First-principles data

Q: What does r²SCAN give for Mn2Si (P63/mmc)?
A: The hyperbolic window width ΔE is 0.00 eV, the C*ab is 3, the CIE L* is 76, the a* (+ red, − green) is 0.00, the CIELAB b* is 3 and the minimum plasma energy over polarizations is 3.95 eV.

Q: What does HSE give for HgP2 (P63/mmc)?
A: The calculated bandgap is 0.49 eV.

Task: estimate the r²SCAN result for a (150)-oriented LiSc2O3 surface (Immm).
Answer: surface energy σ 1.17 J m-2

Q: What does r²SCAN give for ZrTaSiBO8 (I-4m2)?
A: The volume per atom is 9.9 Å^3/atom.

Task: estimate the G₀W₀@r2SCAN (with r2SCAN's spin-orbit coupling added) result for Ca3Ga2Si3O12 (Ia-3d).
Answer: calculated minimum direct band gap (G0W0+SOC) 7.63 eV and calculated energy of the minimum direct gap above Eg in G₀W₀ with SO coupling 0.00 eV

Task: estimate the r²SCAN result for the (01-12) surface of ScTi2Ru3 (P-3m1).
Answer: surface energy σ 2.57 J m-2

Q: What does DD-r2SCANH with spin-orbit coupling give for ScIn(BO3)2 (R-3)?
A: The calculated bandgap is 7.48 eV.

Task: estimate the PBEsol, with independent particles result for Sc5MgOs4 (P4/m) (gap: HSE06, wavelength: 365, period: 100, width: 30, height: 150).
Answer: index of refraction of the film at 365 nm 3.33 and 365 nm k value of the film 3.02

Q: What does r²SCAN give for NiRuAl2 (P4/mmm)?
A: The shear elastic modulus is 128 GPa and the Young's modulus E is 317 GPa.

Q: What does r2SCAN with independent particles and HSE06's gap, where absorption reaches 1 per μm give for LaBiTc2O10 (P1)?
A: The optical absorption edge taken at α = 1 μm⁻¹ is 3.24 eV.

Q: What does HSE give for AlSi4C4N (Cmc21)?
A: The volume per atom is 10.3 Å^3/atom.

Task: estimate the r²SCAN result for Li3Pd2CuH9 (R-3m).
Answer: net magnetic moment μ 0.00 μB per atom

Q: What does r²SCAN give for Sc2Si4O11 (C2221)?
A: The optical permittivity ε_opt is 3.09, the lowest zone-centre optical mode frequency is 57 cm^-1 and the maximum phonon frequency ω_max at Γ (with NAC) is 1200 cm^-1.

Task: estimate the r²SCAN result for a (105)-oriented Fe5AlSi4 surface (P4/mmm) (NM calculation).
Answer: work function Φ 4.89 eV

Task: estimate the GGA-PBEsol result for CaCeNb2O8 (C2).
Answer: E_f -3.05 eV per atom

Q: What does r²SCAN give for Cu2InSeS2 (Cc)?
A: The unscreened plasma frequency ωp from the r²SCAN functional is 2.64 eV, the line resistivity at 8 nm linewidth and 300 K (square cross-section, r2SCAN) is 52.9 micro-ohm cm, the ρph(77 K) from Ziman's formula with r2SCAN is 6.24 micro-ohm cm, the τ_Drude (300 K, r2SCAN) is 19.1 fs, the phonon-limited TCR at room temperature is 0.365 % per K and the resistivity anisotropy ρ_max/ρ_min (r2SCAN) is 1.66.